DFT results

| Formula | Space group | Case | Method | Remark | Result | experimental value |
|---|---|---|---|---|---|---|
| Co2NiSi6 | I4/mmm | (100) surface, 5.7 Å film | r2SCAN+rVV10 | doubtful: it includes the strain energy of another functional's geometry | γ_surf 2.09 J/m² | - |
| rhombohedral BiAlO3 | R3c | - | GGA-PBEsol | - | atomic volume 11.0 Å³/atom | - |
| rhombohedral In2Ga2As3Sb | No. 160 | Sn_Ga center (next to 3 As and 1 Sb), 25% Sn doping | PBE+D3(BJ) | - | DOS near E_F (about ±0.4 eV) 0.142 states/eV per atom | - |
| orthorhombic sodium disulfide | No. 63 | Ca_Na center (site 2 of 2), biaxial ε_∥ = +1.5% on (11-20), 25% Ca | TPSS | - | M_tot per cell 0.992 μ_B; max. atomic spin moment m_s 0.270 μ_B | - |
| trigonal Sn3CGe2 (11-20) surface | No. 156 | 6.1 Å thin film | GGA-PBEsol | - | work function φ 4.46 eV | - |
| tetragonal Ca2TiNbO6 | No. 123 | - | GGA-PBEsol | - | calculated E_g 0.00 eV | - |
| rhombohedral MnFe2Al | No. 166 | neutral V_Al center, simulation box of 32 atoms | LDA | - | avg. 1NN radial relaxation around the defect (+ outward, − inward) -0.092 Å; greatest distance moved by any host atom 0.110 Å | - |
| SiSn | P1 | - | GGA-PBE | - | DOS near E_F (about ±0.4 eV) 0.090 states/eV per atom | - |
| hexagonal boron nitride | No. 187 | atomically thin sheet, number of layers: 2 | rev-vdW-DF2 | doubtful | electron affinity (EA) 1.65 eV | BN (cubic, F-43m): electron affinity -0.3 eV |
| monoclinic GeSSe | No. 10 | atomically thin sheet, number of layers: 5 | PBE+D3(BJ) | doubtful: the cell may not be fully relaxed | cleavage energy 0.37 J/m² | - |
| orthorhombic NaH2N | - | neutral N_i center, simulation box of 32 atoms | r²SCAN | - | greatest distance moved by any host atom 0.947 Å | - |
| monoclinic TiGeO4 (001) surface | No. 14 | 9.8 Å thin film | optB88-vdW | doubtful: it includes the strain energy of another functional's geometry | γ_surf 1.33 J/m² | - |